DFT results

DFT-r2SCAN gives La3Pt2 [R-3, no. 148] a La–Pt nearest-neighbor distance of 2.99 Å.
DFT-r2SCAN gives Ga2Ni2Pr3 [Pbcm, no. 57] a Ni–Ga nearest-neighbor distance of 2.52 Å, a Pr–Ni nearest-neighbor distance of 2.83 Å and a Pr–Ga nearest-neighbor distance of 3.01 Å.